Calculated properties

* TiTa2VC3 (No. 160): r²SCAN ΔHf -0.7 eV atom⁻¹
* Sc3Cu2Zn3 (P-62m), on the lattice of Sc3Pd2Zn3: r2SCAN+SOC N(E) within ~0.2 eV of EF 0.819 states/eV per atom